Computed values

cubic CaMgAl4 [#216], neutral vacancy on the aluminum sublattice, 48-atom host supercell, chemical potentials taken from the elemental phases by r2SCAN (remark: doubtful) => defect formation energy 0.85 eV
Heusler MnCo2Si, lithium substituting for cobalt, sublattice concentration 1/16 by MACE-MPA-0 (machine-learned potential) => substitution energy 0.81 eV
tetragonal ThAu2Si2 [#139] by MS0 (remark: doubtful: it includes the strain energy of another functional's geometry) => energy of formation -0.53 eV per atom
trigonal In2Ga2N3As(11-20) surface [#156], t_film = 8.9 Å by r2SCAN => surface energy 0.74 J/m²